Relaxed structures from a DFT study of S on Te's site in Mg3CdTe4 (P-43m)

They can include metastable forms and reference structures, such as a clean host or a free molecule. Learned potentials proposed many of the starting structures, and made any amorphous part.

A periodic cell (Cd6Mg18STe23), relaxed in r2SCAN+rVV10:
48
Lattice="6.4584 -6.4584 6.4584 6.4584 -6.4584 -6.4584 6.4584 12.9167 0" pbc="T T T"
Cd 6.577 -6.341 -6.343
S 8.1 -4.821 -4.825
Te 11.233 -1.692 -4.836
Te 11.328 4.874 -4.825
Mg 9.531 -6.295 -3.401
Mg 6.625 -3.386 -3.404
Mg 9.676 -0.006 -3.248
Mg 6.428 3.219 -3.2
Mg 12.933 3.23 -3.237
Mg 9.691 6.477 -3.228
Te 8.116 -8.035 -1.702
Te 4.887 -4.797 -1.697
Te 11.228 -4.839 -1.69
Te 8.081 -1.689 -1.696
Te 11.335 -11.272 -1.587
Te 1.643 -1.588 -1.584
Te 14.554 -1.634 -1.637
Te 4.769 1.644 -1.577
Te 11.28 1.632 -1.65
Te 8.099 4.817 -1.635
Mg 9.695 -9.638 -0.029
Cd 6.466 -6.455 -0.019
Cd 12.886 -6.461 -0.042
Mg 3.267 -3.237 -0.025
Mg 9.685 -3.231 -0.012
Mg 16.159 -3.204 0.019
Cd 6.447 -0.05 -0.04
Cd 12.922 0.011 0.008
Mg 9.685 3.211 0.013
Cd 6.441 6.425 0.013
Mg 3.071 3.063 0.164
Te 11.336 -8.132 1.649
Te 8.096 -4.826 1.642
Te 14.521 -4.813 1.623
Te 11.28 -1.638 1.635
Te 8.083 1.586 1.631
Te 14.557 1.678 1.632
Te 11.29 4.831 1.63
Te 8.115 8.078 1.625
Te 4.772 -1.595 1.653
Mg 9.719 -6.476 3.228
Mg 6.448 -3.199 3.228
Mg 6.455 3.217 3.223
Mg 9.683 -0.03 3.263
Mg 12.922 3.259 3.262
Mg 9.72 6.469 3.256
Te 11.28 1.635 4.84
Te 8.113 -1.694 4.884

A periodic cell (Cd6Mg18STe23, charge +2), relaxed in r2SCAN+rVV10:
48
Lattice="6.4584 -6.4584 6.4584 6.4584 -6.4584 -6.4584 6.4584 12.9167 0" pbc="T T T"
Te 11.232 4.8 -4.772
Te 8.066 1.572 -4.703
S 8.458 -4.066 -4.066
Mg 6.091 -3.368 -3.384
Mg 9.915 -0.019 -3.418
Mg 9.603 6.486 -3.266
Mg 6.387 3.218 -3.186
Mg 12.91 3.201 -3.224
Mg 9.624 -6.214 -3.096
Te 8.448 -2.287 -2.287
Te 11.226 -11.18 -1.671
Te 8.024 -7.986 -1.704
Te 8.098 4.789 -1.694
Te 11.533 -4.895 -1.632
Te 14.648 -1.613 -1.579
Te 11.28 1.583 -1.636
Te 4.651 1.685 -1.565
Te 11.187 8.053 -1.592
Mg 9.701 3.237 -0.058
Mg 16.025 3.304 -0.054
Cd 6.568 6.537 -0.134
Mg 9.866 -3.451 -0.008
Mg 3.187 -3.182 0.007
Cd 12.919 -0.044 -0.01
Cd 12.861 6.431 0.03
Cd 13.017 -6.547 0.08
Mg 16.091 -3.309 0.077
Mg 3.219 3.317 0.26
Cd 6.071 0.411 0.412
Te 11.156 -8.031 1.595
Te 8.018 -4.756 1.581
Te 11.252 -1.681 1.593
Te 8.222 1.577 1.64
Te 14.516 1.653 1.578
Te 5.099 4.823 1.564
Te 11.233 4.818 1.639
Te 8.086 8.132 1.613
Te 4.655 -1.543 1.733
Mg 9.569 -6.391 3.209
Mg 6.447 -3.145 3.219
Mg 12.86 3.179 3.178
Mg 9.656 6.495 3.191
Mg 9.718 -0.114 3.301
Mg 6.646 3.25 3.257
Te 11.24 1.635 4.827
Te 14.521 4.804 4.765
Te 8.124 -1.737 4.919
Cd 12.44 6.067 6.038

A periodic cell (Cd6Mg18STe23, charge -2), relaxed in r2SCAN+rVV10:
48
Lattice="6.4584 -6.4584 6.4584 6.4584 -6.4584 -6.4584 6.4584 12.9167 0" pbc="T T T"
Cd 7.501 -7.358 -5.435
Te 11.049 4.813 -4.87
Te 11.243 -1.57 -4.836
S 8.259 -4.506 -4.669
Mg 9.352 -6.416 -3.521
Mg 6.655 -3.304 -3.363
Mg 13.034 3.511 -3.404
Mg 12.829 -3.23 -3.254
Mg 9.684 0.093 -3.228
Mg 9.662 6.482 -3.216
Te 11.16 -4.893 -1.763
Te 4.891 -4.782 -1.688
Te 8.101 -1.583 -1.66
Te 14.499 -1.626 -1.715
Te 11.35 1.759 -1.738
Te 4.723 1.66 -1.574
Te 8.026 4.845 -1.627
Te 8.162 -8.07 -1.527
Cd 12.808 -6.492 -0.105
Mg 9.681 -3.241 -0.07
Mg 3.225 -3.115 -0.071
Cd 12.877 0.031 -0.082
Mg 16.246 3.118 -0.06
Mg 9.684 3.238 -0.059
Cd 6.457 -6.446 0.016
Mg 15.999 -3.247 -0.004
Cd 6.432 -0.004 -0.004
Cd 6.441 6.53 0.02
Mg 3.072 3.185 0.187
Te 11.332 -8.162 1.623
Te 14.406 -4.861 1.619
Te 8.102 -4.776 1.632
Te 11.253 -1.623 1.589
Te 14.52 1.614 1.589
Te 8.082 1.663 1.619
Te 11.198 4.865 1.612
Te 8.15 8.122 1.607
Te 4.854 -1.622 1.667
Mg 12.878 3.239 3.134
Mg 9.713 -6.485 3.158
Mg 9.655 -0.011 3.224
Mg 6.371 -3.306 3.304
Mg 12.834 -3.224 3.254
Mg 9.749 6.574 3.312
Te 14.538 4.809 4.638
Te 8.094 -1.674 4.827
Te 11.231 1.668 4.805
Te 5 -4.994 4.975

A periodic cell (Cd6Mg18STe23, charge -1, atomic moments summing to 0.5 μB), relaxed in r2SCAN+rVV10 with forces of up to 0.16 eV/Å left:
48
Lattice="6.4584 -6.4584 6.4584 6.4584 -6.4584 -6.4584 6.4584 12.9167 0" pbc="T T T"
Cd 6.72 -6.257 -6.248
Te 11.268 -1.641 -4.826
Te 8.042 1.604 -4.821
Te 11.257 4.809 -4.822
S 8.286 -4.611 -4.625
Mg 9.562 -6.267 -3.354
Mg 6.649 -3.338 -3.349
Mg 12.893 3.241 -3.26
Mg 9.699 6.454 -3.253
Mg 9.681 0.001 -3.23
Mg 6.416 3.21 -3.192
Te 8.085 -8.022 -1.693
Te 4.902 -4.831 -1.689
Te 14.561 -1.669 -1.668
Te 11.273 -4.84 -1.643
Te 8.093 -1.654 -1.649
Te 4.76 1.63 -1.593
Te 11.293 1.616 -1.635
Te 8.084 4.829 -1.634
Mg 9.69 -9.665 -0.08
Mg 3.255 -3.225 -0.084
Cd 12.891 -6.492 -0.02
Mg 9.676 -3.245 -0.005
Mg 16.138 -3.235 0.035
Cd 6.454 -0.026 -0.016
Cd 12.945 -0.031 -0.002
Mg 9.693 3.223 -0.007
Cd 6.44 6.44 -0.003
Cd 12.911 6.45 -0.005
Mg 3.111 3.112 0.176
Te 11.334 -8.156 1.624
Te 8.076 -4.83 1.644
Te 11.265 -1.65 1.639
Te 4.753 -1.581 1.63
Te 8.1 1.616 1.639
Te 14.556 1.651 1.598
Te 11.274 4.827 1.63
Te 8.079 8.097 1.569
Mg 9.701 -6.516 3.214
Mg 6.379 -3.217 3.224
Mg 6.451 3.216 3.221
Mg 12.928 3.217 3.226
Mg 9.677 6.495 3.218
Mg 9.669 -0.037 3.265
Te 11.267 1.617 4.831
Te 14.559 4.785 4.769
Te 11.264 8.081 4.803
Te 8.087 -1.697 4.866

A periodic cell (Cd6Mg18STe23, charge -2), relaxed in r2SCAN+rVV10 with forces of up to 0.11 eV/Å left:
48
Lattice="6.4584 -6.4584 6.4584 6.4584 -6.4584 -6.4584 6.4584 12.9167 0" pbc="T T T"
Cd 7.239 -6.892 -5.685
Te 11.113 4.665 -4.863
S 8.583 -3.994 -4.335
Mg 9.151 -6.298 -3.751
Mg 6.602 -3.186 -3.326
Mg 12.903 3.284 -3.275
Mg 9.708 6.42 -3.297
Mg 12.794 -3.233 -3.221
Mg 9.649 -0.022 -3.226
Mg 6.379 3.188 -3.178
Te 11.142 -4.922 -1.76
Te 8.146 -8.092 -1.684
Te 4.922 -4.849 -1.749
Te 14.54 -1.67 -1.701
Te 8.066 4.834 -1.658
Te 11.286 1.621 -1.646
Te 8.024 -1.519 -1.531
Te 4.689 1.65 -1.547
Mg 9.765 -9.766 -0.118
Cd 12.781 -6.46 -0.104
Mg 9.653 -3.274 -0.088
Mg 3.311 -3.174 -0.129
Cd 6.505 -6.502 -0.05
Mg 16.024 -3.342 -0.019
Cd 12.909 -0.072 -0.038
Mg 9.671 3.229 -0.031
Cd 6.571 6.576 0.015
Cd 6.378 0.045 0.103
Mg 3.126 3.308 0.153
Te 14.553 1.585 1.542
Te 11.27 -8.131 1.604
Te 14.415 -4.905 1.642
Te 8.06 -4.81 1.623
Te 11.248 -1.69 1.606
Te 11.247 4.847 1.593
Te 4.904 4.97 1.59
Te 8.223 8.168 1.646
Te 4.76 -1.614 1.69
Te 8.084 1.683 1.671
Mg 12.895 3.178 3.107
Mg 9.654 -6.494 3.197
Mg 9.663 -0.038 3.212
Mg 6.35 -3.293 3.286
Mg 9.801 6.532 3.33
Te 14.546 4.702 4.649
Te 8.058 -1.65 4.81
Te 11.274 1.61 4.785
Te 5.051 -5.01 5.026

A periodic cell (Cd6Mg18STe23, charge -1, atomic moments summing to 0.4 μB), relaxed in r2SCAN+rVV10:
48
Lattice="6.4584 -6.4584 6.4584 6.4584 -6.4584 -6.4584 6.4584 12.9167 0" pbc="T T T"
Cd 7.056 -6.706 -5.872
Te 11.262 -1.61 -4.83
Te 11.162 4.804 -4.789
S 8.221 -4.513 -4.696
Mg 9.427 -6.308 -3.501
Mg 6.589 -3.281 -3.356
Mg 12.899 3.278 -3.266
Mg 12.874 -3.236 -3.233
Mg 9.663 0.029 -3.239
Mg 6.404 3.199 -3.186
Mg 9.646 6.494 -3.217
Te 8.141 -8.071 -1.703
Te 11.188 -4.872 -1.732
Te 4.881 -4.796 -1.697
Te 14.556 -1.627 -1.696
Te 8.078 -1.623 -1.649
Te 4.73 1.63 -1.575
Te 11.286 1.641 -1.641
Te 8.053 4.829 -1.623
Mg 9.772 -9.746 -0.119
Cd 6.481 -6.479 -0.054
Cd 12.861 -6.476 -0.088
Mg 3.232 -3.183 -0.059
Mg 9.682 -3.242 -0.038
Mg 16.086 -3.224 -0.004
Cd 6.417 -0.037 0.007
Cd 12.929 -0.026 -0.017
Mg 9.668 3.225 -0.007
Cd 6.464 6.494 0.033
Mg 3.102 3.188 0.139
Te 11.307 -8.136 1.593
Te 8.067 -4.806 1.613
Te 14.467 -4.842 1.612
Te 11.276 -1.655 1.626
Te 8.072 1.62 1.637
Te 14.55 1.658 1.575
Te 11.244 4.867 1.6
Te 8.145 8.123 1.65
Te 4.766 -1.62 1.677
Mg 9.699 -6.478 3.155
Mg 9.686 -0.013 3.239
Mg 12.89 3.243 3.155
Mg 6.367 -3.3 3.293
Mg 9.801 6.561 3.322
Te 14.571 4.793 4.7
Te 8.095 -1.679 4.812
Te 11.274 1.657 4.821
Te 5.059 -5.007 5.037

A periodic cell (Cd12Mg36STe47), relaxed in r2SCAN+rVV10:
96
Lattice="6.4584 12.9167 6.4584 6.4584 6.4584 -12.9167 -6.4584 12.9167 -6.4584" pbc="T T T"
Mg 0.005 16.151 -16.15
Te 1.642 17.798 -14.619
Mg 3.209 16.174 -12.953
Mg 3.237 9.689 -12.913
Cd 0 12.918 -12.918
Mg -3.226 16.146 -12.922
Cd -0.005 19.368 -12.931
Mg 3.221 22.596 -12.934
Te 4.888 11.222 -11.279
Te 1.639 14.556 -11.278
Te -1.636 17.739 -11.283
Te 4.811 17.743 -11.292
Te 1.629 21.004 -11.287
Te 4.819 24.187 -11.293
Mg 6.625 9.525 -9.856
Mg 3.24 6.461 -9.69
Mg -3.231 12.919 -9.678
Mg 3.26 12.883 -9.712
Mg -0.034 16.126 -9.66
Mg 6.457 16.151 -9.699
Mg 3.214 19.366 -9.686
Mg 6.453 22.596 -9.692
Mg 3.23 25.826 -9.697
Te 4.886 8.102 -8.161
Te 8.082 11.224 -8.154
Te 1.639 11.278 -8.1
Te 4.827 14.544 -8.11
Te 1.62 17.73 -8.085
Te 8.092 17.743 -8.092
Te 4.813 21.005 -8.095
Te 1.631 24.194 -8.099
Te 8.092 24.191 -8.095
Te 4.824 27.469 -8.105
Te -1.697 14.559 -8.034
Cd 0.002 6.459 -6.46
Mg -3.231 9.693 -6.455
Mg 3.261 9.666 -6.494
Cd -0.006 12.909 -6.468
Cd 6.473 12.886 -6.5
Mg 3.231 16.133 -6.467
Mg 9.713 16.168 -6.46
Cd 6.455 19.376 -6.459
Mg 3.216 22.596 -6.454
Cd -0.039 19.343 -6.445
Cd -6.344 13.036 -6.345
Mg -3.39 15.981 -6.293
Te 8.104 14.543 -4.853
Te 1.644 8.096 -4.821
Te -1.696 11.34 -4.819
Te 4.835 11.271 -4.841
Te 1.633 14.545 -4.829
S -4.819 14.551 -4.824
Te -1.691 17.681 -4.834
Te 4.819 17.736 -4.829
Te 11.332 17.787 -4.836
Te 1.607 21.002 -4.814
Te 8.092 21.01 -4.823
Te 4.815 24.199 -4.823
Mg -3.389 13.08 -3.395
Mg -0.03 9.715 -3.253
Mg 0.007 3.23 -3.221
Mg 3.21 6.423 -3.2
Mg 6.451 9.673 -3.229
Mg 3.235 12.906 -3.245
Mg -0.013 16.138 -3.236
Mg 6.465 16.138 -3.244
Mg -3.231 19.359 -3.233
Mg 3.221 19.367 -3.23
Mg -0.001 22.627 -3.204
Mg 6.453 22.604 -3.229
Te -1.69 14.54 -1.692
Te 1.644 4.761 -1.573
Te -1.64 8.096 -1.645
Te 4.809 8.084 -1.631
Te 1.628 11.283 -1.649
Te 4.825 14.547 -1.646
Te 1.628 17.728 -1.638
Te 8.096 17.741 -1.644
Te -1.64 21.005 -1.641
Te 4.814 21.009 -1.636
Te 1.624 24.245 -1.586
Cd -0.003 6.456 -0.01
Mg 3.221 9.692 -0.002
Cd -0.031 12.925 -0.034
Cd 6.461 12.918 -0.005
Mg 3.23 16.139 -0.003
Cd -0.004 19.369 -0.006
Te 1.636 8.089 1.634
Te 4.826 11.286 1.633
Te 1.632 14.538 1.63
Te 8.096 14.553 1.633
Te 4.829 17.733 1.635
Te 1.634 21.002 1.632
Mg 3.248 12.922 3.248
Mg 3.23 19.367 3.227
Te 4.867 14.548 4.866

A periodic cell (Cd6Mg18STe23), relaxed in HSE06:
48
Lattice="6.4584 -6.4584 6.4584 6.4584 -6.4584 -6.4584 6.4584 12.9167 0" pbc="T T T"
Cd 6.577 -6.341 -6.343
S 8.1 -4.821 -4.825
Te 11.233 -1.692 -4.836
Te 11.328 4.874 -4.825
Mg 9.531 -6.295 -3.401
Mg 6.625 -3.386 -3.404
Mg 9.676 -0.006 -3.248
Mg 6.428 3.219 -3.2
Mg 12.933 3.23 -3.237
Mg 9.691 6.477 -3.228
Te 8.116 -8.035 -1.702
Te 4.887 -4.797 -1.697
Te 11.228 -4.839 -1.69
Te 8.081 -1.689 -1.696
Te 11.335 -11.272 -1.587
Te 1.643 -1.588 -1.584
Te 14.554 -1.634 -1.637
Te 4.769 1.644 -1.577
Te 11.28 1.632 -1.65
Te 8.099 4.817 -1.635
Mg 9.695 -9.638 -0.029
Cd 6.466 -6.455 -0.019
Cd 12.886 -6.461 -0.042
Mg 3.267 -3.237 -0.025
Mg 9.685 -3.231 -0.012
Mg 16.159 -3.204 0.019
Cd 6.447 -0.05 -0.04
Cd 12.922 0.011 0.008
Mg 9.685 3.211 0.013
Cd 6.441 6.425 0.013
Mg 3.071 3.063 0.164
Te 11.336 -8.132 1.649
Te 8.096 -4.826 1.642
Te 14.521 -4.813 1.623
Te 11.28 -1.638 1.635
Te 8.083 1.586 1.631
Te 14.557 1.678 1.632
Te 11.29 4.831 1.63
Te 8.115 8.078 1.625
Te 4.772 -1.595 1.653
Mg 9.719 -6.476 3.228
Mg 6.448 -3.199 3.228
Mg 6.455 3.217 3.223
Mg 9.683 -0.03 3.263
Mg 12.922 3.259 3.262
Mg 9.72 6.469 3.256
Te 11.28 1.635 4.84
Te 8.113 -1.694 4.884

A periodic cell (Cd6Mg18STe23, charge +2), relaxed in HSE06 with forces of up to 0.10 eV/Å left:
48
Lattice="6.4584 -6.4584 6.4584 6.4584 -6.4584 -6.4584 6.4584 12.9167 0" pbc="T T T"
Te 11.232 4.801 -4.773
Te 8.07 1.574 -4.713
S 8.452 -4.07 -4.069
Mg 6.09 -3.369 -3.386
Mg 9.919 -0.008 -3.42
Mg 9.599 6.483 -3.267
Mg 6.391 3.214 -3.188
Mg 12.912 3.204 -3.224
Mg 9.627 -6.211 -3.092
Te 8.492 -2.32 -2.319
Te 11.223 -11.182 -1.672
Te 8.027 -7.983 -1.705
Te 8.094 4.79 -1.691
Te 11.522 -4.88 -1.633
Te 14.642 -1.616 -1.58
Te 11.288 1.585 -1.636
Te 4.65 1.694 -1.561
Te 11.179 8.054 -1.595
Mg 9.703 3.235 -0.059
Mg 16.021 3.302 -0.055
Cd 6.56 6.529 -0.124
Mg 9.869 -3.451 0.003
Mg 3.183 -3.18 0.01
Cd 12.919 -0.046 -0.009
Cd 12.861 6.435 0.027
Cd 13.013 -6.54 0.072
Mg 16.095 -3.305 0.072
Mg 3.219 3.322 0.262
Cd 6.067 0.413 0.413
Te 11.156 -8.031 1.591
Te 8.019 -4.757 1.585
Te 11.257 -1.683 1.598
Te 8.219 1.573 1.639
Te 14.511 1.652 1.581
Te 5.088 4.818 1.578
Te 11.235 4.821 1.636
Te 8.084 8.129 1.614
Te 4.656 -1.54 1.738
Mg 9.572 -6.389 3.212
Mg 6.447 -3.146 3.223
Mg 12.856 3.181 3.179
Mg 9.653 6.493 3.192
Mg 9.72 -0.114 3.302
Mg 6.647 3.246 3.254
Te 11.243 1.631 4.83
Te 14.517 4.805 4.766
Te 8.125 -1.736 4.92
Cd 12.44 6.072 6.04

A periodic cell (Cd6Mg18STe23, charge -2), relaxed in HSE06:
48
Lattice="6.4584 -6.4584 6.4584 6.4584 -6.4584 -6.4584 6.4584 12.9167 0" pbc="T T T"
Cd 7.478 -7.34 -5.453
Te 11.039 4.802 -4.855
Te 11.247 -1.57 -4.841
S 8.263 -4.499 -4.661
Mg 9.352 -6.422 -3.525
Mg 6.653 -3.302 -3.361
Mg 13.033 3.508 -3.397
Mg 12.835 -3.231 -3.259
Mg 9.685 0.09 -3.233
Mg 9.659 6.481 -3.218
Te 11.17 -4.888 -1.76
Te 4.889 -4.789 -1.688
Te 8.102 -1.578 -1.656
Te 14.493 -1.626 -1.711
Te 11.344 1.751 -1.728
Te 4.73 1.656 -1.574
Te 8.022 4.846 -1.628
Te 8.156 -8.068 -1.513
Cd 12.811 -6.486 -0.104
Mg 9.68 -3.24 -0.069
Mg 3.226 -3.117 -0.065
Cd 12.878 0.031 -0.08
Mg 9.684 3.243 -0.055
Cd 6.455 -6.444 0.016
Mg 16.005 -3.245 -0.01
Cd 6.436 -0.004 -0.007
Mg 16.239 3.125 -0.048
Cd 6.443 6.527 0.019
Mg 3.072 3.182 0.185
Te 11.34 -8.153 1.622
Te 14.411 -4.858 1.615
Te 8.101 -4.782 1.628
Te 11.254 -1.619 1.589
Te 14.513 1.609 1.59
Te 8.085 1.655 1.615
Te 11.208 4.864 1.61
Te 8.144 8.116 1.605
Te 4.872 -1.623 1.66
Mg 12.877 3.237 3.137
Mg 9.712 -6.484 3.159
Mg 9.654 -0.013 3.226
Mg 6.38 -3.303 3.302
Mg 12.834 -3.224 3.251
Mg 9.745 6.566 3.306
Te 14.547 4.799 4.631
Te 8.091 -1.666 4.834
Te 11.235 1.659 4.806
Te 4.978 -4.975 4.961

A periodic cell (Cd6Mg18STe23, charge -1, net moment 1 μB), relaxed in HSE06:
48
Lattice="6.4584 -6.4584 6.4584 6.4584 -6.4584 -6.4584 6.4584 12.9167 0" pbc="T T T"
Cd 6.715 -6.257 -6.251
Te 11.269 -1.646 -4.832
Te 8.044 1.608 -4.812
Te 11.259 4.812 -4.831
S 8.293 -4.603 -4.616
Mg 9.563 -6.265 -3.357
Mg 6.648 -3.335 -3.348
Mg 12.896 3.248 -3.262
Mg 9.702 6.448 -3.254
Mg 9.686 -0.002 -3.228
Mg 6.416 3.204 -3.192
Te 8.103 -8.034 -1.711
Te 4.89 -4.814 -1.703
Te 14.56 -1.655 -1.654
Te 11.273 -4.843 -1.642
Te 8.085 -1.641 -1.635
Te 4.749 1.637 -1.587
Te 11.299 1.623 -1.635
Te 8.086 4.816 -1.642
Mg 9.688 -9.67 -0.08
Mg 3.253 -3.223 -0.081
Cd 12.897 -6.504 -0.021
Mg 9.678 -3.245 -0.002
Mg 16.134 -3.236 0.038
Cd 6.433 -0.02 -0.015
Cd 12.937 -0.029 -0.006
Mg 9.69 3.218 -0.006
Cd 6.445 6.453 -0.007
Cd 12.918 6.451 -0.015
Mg 3.108 3.112 0.183
Te 11.322 -8.168 1.633
Te 4.75 -1.582 1.634
Te 11.275 -1.649 1.639
Te 8.088 1.607 1.633
Te 14.557 1.634 1.594
Te 11.273 4.821 1.629
Te 8.095 8.113 1.592
Te 8.084 -4.826 1.651
Mg 9.7 -6.518 3.216
Mg 6.381 -3.221 3.221
Mg 6.447 3.219 3.225
Mg 12.929 3.214 3.217
Mg 9.682 6.494 3.22
Mg 9.665 -0.042 3.259
Te 11.254 1.629 4.816
Te 14.558 4.789 4.772
Te 11.27 8.086 4.808
Te 8.097 -1.718 4.855

A periodic cell (Cd6Mg18STe23, charge +2), relaxed in DD-RSH-CAM with forces of up to 0.12 eV/Å left:
48
Lattice="6.4584 -6.4584 6.4584 6.4584 -6.4584 -6.4584 6.4584 12.9167 0" pbc="T T T"
Te 11.228 4.797 -4.77
Te 8.073 1.577 -4.712
S 8.453 -4.068 -4.067
Mg 6.093 -3.368 -3.384
Mg 9.918 -0.007 -3.418
Mg 9.598 6.48 -3.267
Mg 6.392 3.212 -3.187
Mg 12.913 3.206 -3.224
Mg 9.627 -6.21 -3.091
Te 8.499 -2.329 -2.327
Te 11.219 -11.178 -1.677
Te 8.032 -7.985 -1.708
Te 8.096 4.784 -1.693
Te 11.518 -4.873 -1.637
Te 14.646 -1.62 -1.583
Te 11.285 1.589 -1.641
Te 4.647 1.699 -1.562
Te 11.174 8.058 -1.601
Mg 9.703 3.234 -0.058
Mg 16.021 3.302 -0.056
Cd 6.559 6.527 -0.123
Mg 9.868 -3.45 0.003
Mg 3.184 -3.179 0.011
Cd 12.918 -0.046 -0.008
Cd 12.86 6.437 0.027
Cd 13.012 -6.539 0.071
Mg 16.096 -3.305 0.072
Mg 3.216 3.323 0.262
Cd 6.074 0.408 0.407
Te 11.153 -8.036 1.595
Te 8.024 -4.754 1.59
Te 11.254 -1.688 1.603
Te 8.221 1.578 1.642
Te 14.516 1.656 1.586
Te 5.082 4.813 1.584
Te 11.231 4.818 1.64
Te 8.087 8.134 1.618
Te 4.653 -1.542 1.741
Mg 9.574 -6.389 3.214
Mg 6.446 -3.146 3.223
Mg 12.856 3.18 3.179
Mg 9.652 6.493 3.191
Mg 9.719 -0.113 3.301
Mg 6.649 3.247 3.254
Te 11.239 1.634 4.827
Te 14.522 4.801 4.763
Te 8.129 -1.739 4.916
Cd 12.441 6.072 6.041

A periodic cell (Cd6Mg18STe23), relaxed in DD-RSH-CAM:
48
Lattice="6.4584 -6.4584 6.4584 6.4584 -6.4584 -6.4584 6.4584 12.9167 0" pbc="T T T"
Cd 6.577 -6.341 -6.342
S 8.103 -4.817 -4.819
Te 11.227 -1.695 -4.831
Te 8.069 1.648 -4.83
Te 11.325 4.87 -4.818
Mg 9.531 -6.295 -3.402
Mg 6.622 -3.387 -3.404
Mg 9.676 -0.006 -3.245
Mg 6.427 3.219 -3.2
Mg 12.934 3.231 -3.236
Mg 9.691 6.478 -3.229
Te 8.121 -8.037 -1.706
Te 4.882 -4.796 -1.7
Te 11.222 -4.836 -1.696
Te 8.083 -1.696 -1.701
Te 11.277 1.639 -1.654
Te 11.33 -11.27 -1.59
Te 1.648 -1.59 -1.587
Te 14.559 -1.637 -1.643
Te 4.764 1.647 -1.583
Te 8.104 4.813 -1.641
Mg 9.695 -9.638 -0.029
Cd 6.466 -6.455 -0.019
Cd 12.887 -6.461 -0.044
Mg 3.267 -3.237 -0.025
Mg 9.685 -3.232 -0.012
Mg 16.16 -3.203 0.019
Cd 6.447 -0.05 -0.041
Cd 12.922 0.01 0.007
Mg 9.685 3.212 0.014
Cd 6.441 6.424 0.012
Mg 3.071 3.062 0.164
Te 8.099 -4.821 1.649
Te 11.274 -1.641 1.64
Te 8.089 1.589 1.636
Te 14.56 1.682 1.635
Te 11.287 4.826 1.637
Te 8.117 8.082 1.628
Te 11.333 -8.137 1.652
Te 4.769 -1.599 1.656
Mg 9.719 -6.476 3.227
Mg 6.446 -3.2 3.228
Mg 6.454 3.217 3.222
Mg 9.683 -0.03 3.265
Mg 12.924 3.26 3.262
Mg 9.72 6.47 3.254
Te 11.278 1.641 4.836
Te 8.115 -1.7 4.879

A periodic cell (Cd6Mg18STe23, charge -1, net moment 1 μB), relaxed in DD-RSH-CAM with forces of up to 0.10 eV/Å left:
48
Lattice="6.4584 -6.4584 6.4584 6.4584 -6.4584 -6.4584 6.4584 12.9167 0" pbc="T T T"
Cd 6.721 -6.253 -6.247
Te 11.266 -1.65 -4.829
Te 8.048 1.611 -4.808
Te 11.254 4.808 -4.831
S 8.3 -4.596 -4.608
Mg 9.561 -6.262 -3.358
Mg 6.651 -3.336 -3.348
Mg 12.896 3.25 -3.263
Mg 9.702 6.448 -3.255
Mg 9.686 -0.003 -3.228
Mg 6.416 3.204 -3.193
Te 8.109 -8.038 -1.715
Te 4.885 -4.809 -1.707
Te 14.562 -1.659 -1.656
Te 11.27 -4.838 -1.646
Te 8.09 -1.644 -1.638
Te 4.746 1.642 -1.589
Te 11.295 1.627 -1.64
Te 8.089 4.811 -1.646
Mg 9.689 -9.671 -0.079
Mg 3.252 -3.222 -0.081
Cd 12.898 -6.503 -0.021
Mg 9.678 -3.245 -0.002
Mg 16.133 -3.236 0.037
Cd 6.433 -0.02 -0.015
Cd 12.935 -0.029 -0.007
Mg 9.69 3.217 -0.005
Cd 6.444 6.453 -0.007
Cd 12.918 6.451 -0.015
Mg 3.106 3.11 0.185
Te 11.319 -8.171 1.637
Te 11.272 -1.652 1.642
Te 4.746 -1.586 1.639
Te 8.091 1.611 1.636
Te 14.561 1.636 1.596
Te 11.269 4.817 1.632
Te 8.099 8.117 1.596
Te 8.089 -4.822 1.655
Mg 9.7 -6.517 3.217
Mg 6.381 -3.222 3.223
Mg 6.447 3.219 3.224
Mg 12.928 3.213 3.216
Mg 9.681 6.493 3.219
Mg 9.664 -0.042 3.259
Te 11.249 1.632 4.812
Te 14.56 4.784 4.767
Te 11.265 8.086 4.804
Te 8.102 -1.721 4.852

A periodic cell (Cd6Mg18STe23, charge -2), relaxed in DD-RSH-CAM:
48
Lattice="6.4584 -6.4584 6.4584 6.4584 -6.4584 -6.4584 6.4584 12.9167 0" pbc="T T T"
Cd 7.462 -7.322 -5.469
Te 11.035 4.796 -4.851
Te 11.243 -1.575 -4.839
S 8.267 -4.497 -4.657
Mg 9.351 -6.421 -3.525
Mg 6.656 -3.304 -3.363
Mg 13.036 3.51 -3.396
Mg 12.835 -3.23 -3.261
Mg 9.685 0.089 -3.234
Mg 9.658 6.481 -3.219
Te 11.169 -4.88 -1.761
Te 4.886 -4.786 -1.693
Te 8.106 -1.582 -1.661
Te 14.495 -1.631 -1.713
Te 11.338 1.753 -1.731
Te 4.727 1.66 -1.576
Te 8.025 4.842 -1.632
Te 8.162 -8.073 -1.513
Cd 12.812 -6.486 -0.104
Mg 9.679 -3.24 -0.068
Mg 3.227 -3.116 -0.063
Cd 12.878 0.03 -0.079
Mg 9.683 3.244 -0.054
Cd 6.456 -6.445 0.017
Mg 16.006 -3.245 -0.012
Cd 6.436 -0.006 -0.007
Mg 16.239 3.126 -0.043
Cd 6.443 6.526 0.019
Mg 3.07 3.179 0.187
Te 11.339 -8.157 1.628
Te 14.415 -4.853 1.618
Te 8.106 -4.779 1.631
Te 11.251 -1.623 1.593
Te 14.515 1.612 1.596
Te 8.088 1.658 1.617
Te 11.205 4.859 1.613
Te 8.148 8.119 1.609
Te 4.871 -1.628 1.665
Mg 12.876 3.237 3.138
Mg 9.713 -6.484 3.159
Mg 9.652 -0.014 3.227
Mg 6.384 -3.303 3.303
Mg 12.834 -3.224 3.251
Mg 9.744 6.562 3.305
Te 14.553 4.793 4.626
Te 8.096 -1.67 4.832
Te 11.23 1.661 4.802
Te 4.972 -4.969 4.957
